DFT-HSE06 gives NdSmGeBr2 [P3m1] (remark: 4f levels left out) a calculated minimum direct band gap of 0.75 eV. DFT-r2SCAN predicts that BiIn₂SbO₈ [Cmmm] has a pressure derivative of the band gap of 43.8 meV/GPa, a calculated bandgap volume deformation potential αV of -7.26 eV, a calculated hydrostatic deformation potential of the lowest direct gap (dE/d ln V) of -7.26 eV and a bulk modulus of 166 GPa. DFT-r2SCAN predicts that Mg₂Ag₈Sb [C2/m] has a formation energy of -0.06 eV/atom. DFT-r2SCAN predicts that LaY₅In₆ [Immm] has an occupation n_5d per La atom of 2.4, a mean energy of the filled lanthanum 5d states measured from the Fermi level of -1.98 eV, an occupation n_4f per La atom of 0.1, a mean energy of the filled lanthanum 4f states measured from the Fermi level of -1.14 eV, an occupation n_4d per Y atom of 2.1 and a mean energy of the filled yttrium 4d states measured from the Fermi level of -2.00 eV. DFT-r2SCAN predicts that SrAuAl₂ [Cmcm] has a free-carrier plasma frequency of 3.39 eV, a √⟨v_F²⟩ of 4.25 ×10⁵ m/s, a product of resistivity and mean free path of 19.9 ×10⁻¹⁶ Ω m², a smallest intraband plasma frequency of 2.37 eV, a largest principal value of ωp of 4.50 eV and a ρλ product along the best axis of 11.9 ×10⁻¹⁶ Ω m². DFT-r2SCAN predicts that Zr3V4Fe2 [P-1] has a 45 component of the elastic stiffness tensor in Voigt notation of -4.2 GPa, a 46 component of the elastic stiffness tensor in Voigt notation of 6.6 GPa and a 56 component of the elastic stiffness tensor in Voigt notation of -4.4 GPa. DFT-r2SCAN gives Sc3Zn2In [P4/mmm] a compression modulus of 79 GPa. r2SCAN+U+rVV10 predicts that CoPa6Cl15 [Im-3m] has a formation energy of -1.80 eV/atom. DFT-r2SCAN predicts that Au₄AlSn [C2/m] has a hyperbolic bandwidth of 0.00 eV and an average imaginary part of the interband relative permittivity (800–2500 nm) of 56. DFT-r2SCAN predicts that Ni₁₂Pt₃Al [P4/mmm] has a volume per atom of 11.7 Å^3/atom. DFT-HSE06 gives LaMnInSe3 [Cmcm] a calculated bandgap energy of 2.02 eV. DFT-r2SCAN gives TbZn₃ [Pnma] a hyperbolic bandwidth of 0.00 eV and an average imaginary part of the interband relative permittivity (800–2500 nm) of 39. DFT-r2SCAN predicts that Pd3Sb [Pmmn] has an average atomic basin volume of palladium from Bader analysis of 15.8 Å3 and an average atomic basin volume of antimony from Bader analysis of 17.4 Å3. DFT-r2SCAN gives Ti₅Nb₅Sb₆ [Amm2] a resistivity–mean free path product along the worst axis of 34.5 ×10⁻¹⁶ Ω m². DFT-r2SCAN gives ordered Pt₃In₀.₇₅Ga₀.₂₅ [P4/mmm] a 11 component of the elastic stiffness tensor in Voigt notation of 289 GPa, a 12 component of the elastic stiffness tensor in Voigt notation of 194 GPa, a 13 component of the elastic stiffness tensor in Voigt notation of 190 GPa, a 33 component of the elastic stiffness tensor in Voigt notation of 293 GPa, a 44 component of the elastic stiffness tensor in Voigt notation of 85.5 GPa and a 66 component of the elastic stiffness tensor in Voigt notation of 86.5 GPa. DFT-r2SCAN gives Ni2RhPt3 [P4/mmm] an ε″ (interband, 3 eV) of 13 and an ε″ (interband, 5 eV) of 5.2.